{"compound": "Sn5Ge2Si5", "space_group": "P1", "system": "Pb substituting for Sn (site 1 of 5), 1 in 10", "method": "GGA-PBEsol", "substitution energy E_sub [eV]": 0.62}
{"compound": "rock-salt GaTe", "system": "(110) slab, slab thickness = 8.2 Å", "method": "r²SCAN", "mean nearest-neighbour (NN) spacing [Å]": 2.775, "z_max − z_min of the slab's atomic positions [Å]": 6.924, "minimum distance between any two atoms [Å]": 2.756}
{"compound": "Cu2CdSiS2Se2", "space_group": "Fmm2", "system": "I substituting for Se, 1 in 8", "method": "HSE", "computed widest DOS gap near the Fermi level E_F [eV]": 1.571, "computed occupied-unoccupied gap [eV]": 0.000}
{"compound": "AgCuIn2S4", "space_group": "I-42m", "method": "r²SCAN", "a-axis lattice constant [Å]": 5.679, "c-axis length [Å]": 11.29, "ρ [g/cm^3]": 4.828, "mean nearest-neighbour (NN) spacing [Å]": 2.379, "average distance between S and its 4 nearest neighbours [Å]": 2.458}
{"compound": "KBrF6", "space_group": "R-3m", "system": "(11-20) slab, slab thickness = 11.5 Å", "method": "GGA-PBEsol", "E_vac − E_VBM [eV]": 8.44}
{"compound": "Ca2Nb2O7", "space_group": "Fd-3m", "system": "Ag substituting for Ca, 1 in 8", "method": "evGW0@r²SCAN", "computed occupied-unoccupied gap [eV]": 2.175}
{"compound": "SrTiNiAs2", "space_group": "I-4m2", "system": "(100) surface, 7.9 Å film", "method": "HSE", "remark": "doubtful: it includes the strain energy of another functional's geometry", "surface energy γ [J/m^2]": 1.06}
{"compound": "Rh5NiIn6", "space_group": "P2/m", "system": "(001) surface, 6.8 Å film", "method": "HSEsol", "N(E) within ~0.2 eV of E_F [states/eV per atom]": 0.325}
{"compound": "KLi2AsBr6", "space_group": "R-3", "system": "(11-20) slab, slab thickness = 13.4 Å", "method": "HSE03", "EA [eV]": 3.80}
{"compound": "YAB (YAl3B4O12)", "space_group": "R32", "system": "Zn replacing Al (ZnAl), 1 out of 6", "method": "r²SCAN", "total spin moment m_s of the cell [μ_B]": 1, "highest spin magnetic moment among all atomic sites [μ_B]": 0.131}
{"compound": "Ca5Ge3O11", "space_group": "P-1", "system": "Ga substituting for Ge (site 2 of 3), 1 in 6", "method": "r²SCAN", "total spin moment m_s of the cell [μ_B]": 1, "highest spin magnetic moment among all atomic sites [μ_B]": 0.548}
{"compound": "K2AgCoH6", "space_group": "P-3m1", "system": "neutral native K interstitial (K_i), 30-atom simulation cell, with respect to the elemental phases", "method": "GGA-PBEsol", "formation enthalpy [eV]": 1.23}
{"compound": "HfZr2V2N5", "space_group": "R-3m", "system": "neutral vacancy on the N sublattice (v_N) (next to 3 V and 3 Zr), 40-atom host supercell", "method": "GGA-PBEsol", "remark": "doubtful", "N(E) within ~0.4 eV of E_F [states/eV per atom]": 0.425, "spin polarisation near the Fermi level [%]": 4.16, "total spin moment m_s of the cell [μ_B]": 0.379, "highest spin magnetic moment among all atomic sites [μ_B]": 1.002}
{"compound": "Ru5CuAl6", "space_group": "Immm", "system": "neutral O interstitial (O_i), 24-atom host supercell", "method": "r²SCAN", "maximum change in position of a host atom [Å]": 0.173}
{"compound": "Sr2OsH6", "space_group": "Fm-3m", "system": "(110) slab, slab thickness = 8.0 Å", "method": "r²SCAN+SOC", "surface energy γ [J/m^2]": 0.82}
{"compound": "YSc2Cu", "space_group": "Cmcm", "system": "neutral vacancy on the Sc sublattice (VSc), 32-atom host supercell", "method": "GGA-PBEsol", "N(E) within ~0.4 eV of E_F [states/eV per atom]": 1.234}